Calculated properties

## a-InGaZnO4 with 6.9 surface OH sites per nm², band of the Ga-O stretch of OH bonded to Ga (one mode per cell) at the reacting site before the step O-H* + SiH3(NiPr2) → O-SiH3* + HNiPr2, 1.2 nm² cell
DFT-PBEsol results
remark: not checked against measurements; one small patch, and a learned potential made the glass; rough, from few k-points
IR intensity per cell summed over both in-plane directions: 76 km/mol

## bare Rh(111) surface, band of the antisymmetric Mo-O stretch of O bonded to Mo and Rh (one mode per cell) at the reacting site after the step MoO2Cl2 → MoO2Cl* + Cl*, 1.0 nm² cell
DFT-PBEsol results
remark: not checked against measurements; the product may have lower forms
absolute IR intensity A per cell (E-field perpendicular to the surface): 0.0 km/mol

## β-Si3N4(0001) with 6.0 NH2 and 6.0 NH per nm², band of the rock of NH2 bonded to Si (one mode per cell) at the reacting site after the step N-H* + SiMe3Cl → N-SiMe3* + HCl, 1.5 nm² cell
DFT-PBEsol results
remark: not checked against measurements; the product may have lower forms
absolute IR intensity A per cell (E-field perpendicular to the surface): 3.6 km/mol

## bare Mo(110) surface, band of the rock of CH3 bonded to three Mo (the higher in wavenumber of 2 such; one mode per cell) at the reacting site after the step AlMe2(OiPr) → AlMe(OiPr)* + Me*, 1.1 nm² cell
rev-vdW-DF2 results
remark: not checked against measurements; the product may have lower forms
absolute IR intensity A per cell (E-field perpendicular to the surface): 0.0 km/mol

## low-cristobalite SiO2(101) (single-silanol coverage: 4.9 nm⁻²), band of the O-H stretch of weakly hydrogen-bonded OH bonded to Si (one mode per cell) at the reacting site before the step Zn-O-H* + Hf(NMe2)4 → Zn-O-Hf(NMe2)3* + HNMe2 (earlier: ZnMe2 binds at O-H and loses Me as CH4, then H2O replaces the grafted group's Me with OH, releasing CH4), 1.6 nm² cell
DFT-PBEsol results
remark: not checked against measurements
absolute IR intensity A per cell (E-field perpendicular to the surface): 15 km/mol

## bare Ru(0001), band of the twist of CH2 bonded to three Ru (mixed with the antisymmetric Ru-C stretch of CH2 bonded to three Ru; one mode per cell) at the reacting site after the step Me* → CH2* + H* (earlier: Me is adsorbed alone), 1.0 nm² cell
r²SCAN+rVV10 results
remark: not checked against measurements; the product may have lower forms
absolute IR intensity A per cell (E-field perpendicular to the surface): 0.0 km/mol

## otherwise H-covered Si(110), band of the scissor of SiH2 bonded to two Si (one mode per cell) at the reacting site after the step Si2H6(g) → Si2H5* + H* (at two bonded surface atoms (bare Si and bare Si)), 1.3 nm² cell
r²SCAN+rVV10 results
remark: not checked against measurements; the product may have lower forms
absolute IR intensity A per cell (E-field perpendicular to the surface): 7.2 km/mol

## clean h-La2O3(0001) surface, band of the antisymmetric La-O stretch of O bonded to three La and Si (2 modes per cell) at the reacting site after the step SiMe3(NMe2) → SiMe3* + NMe2*, 1.2 nm² cell
r²SCAN+rVV10 results
remark: not checked against measurements; the product may have lower forms; less sure, as it couples to atoms that were held
absolute IR intensity A per cell (E-field perpendicular to the surface): 0.8 km/mol

## bare Cu(111) surface, band of the antisymmetric N-C stretch of CH3 bonded to N (mixed with the rock of CH3 bonded to N; the higher in wavenumber of 2 such; one mode per cell) at the reacting site after the step SiMe3(NMe2) → SiMe3* + NMe2*, 0.9 nm² cell
rev-vdW-DF2 results
remark: not checked against measurements; the product may have lower forms
absolute IR intensity A per cell (E-field perpendicular to the surface): 0.0 km/mol

## AlN(10-10) with all Al on-top sites singly occupied by NH2 and all N on-top sites by H, band of the symmetric N-H stretch of NH2 bonded to Hf (2 modes per cell) at the reacting site before the step N-H* + N-Hf(NH2)3* → (N)2Hf(NH2)2* + NH3 (earlier: HfCl4 binds at N-H and loses Cl as HCl, then NH3 replaces the grafted group's Cl with NH2, releasing HCl (three times)), 0.9 nm² cell
DFT-PBEsol results
remark: not checked against measurements; another conformer than in r2SCAN+rVV10; rough, from few k-points
IR intensity per cell summed over both in-plane directions: 13 km/mol

## hydroxylated m-HfO2(-111) with 2.3 terminal and 2.3 bridging OH groups per nm², band of the bend of OH bonded to two Hf (the 4th highest in wavenumber of 7 such; one mode per cell) at the reacting site before the step O-H* + O-Hf(OH)3* → (O)2Hf(OH)2* + H2O (earlier: HfCl4 binds at O-H and loses Cl as HCl, then H2O replaces the grafted group's Cl with OH, releasing HCl (three times)), 1.3 nm² cell
DFT-PBEsol results
remark: not checked against measurements
absolute IR intensity A per cell (E-field perpendicular to the surface): 41 km/mol

## zinc-blende ZnS(110) with 1 ML of H2S (one per surface Zn), one-third dissociated into SH and H, band of the S-H stretch of weakly hydrogen-bonded SH2 bonded to Zn (the higher in wavenumber of 2 such; one mode per cell) at the reacting site before the step S-H* + MoO2Cl2 → S-MoO2Cl* + HCl, 1.2 nm² cell
DFT-PBEsol results
remark: not checked against measurements
absolute IR intensity A per cell (E-field perpendicular to the surface): 20 km/mol

## bare Al(111) surface, band of the C-O stretch of CO bonded to Al (mixed with the C-O stretch of CO bonded to Mo; one mode per cell) at the reacting site after the step Mo(CO)6 → Mo(CO)5* + CO*, 1.1 nm² cell
r²SCAN+rVV10 results
remark: not checked against measurements; the product may have lower forms
absolute IR intensity A per cell (E-field perpendicular to the surface): 2.9 km/mol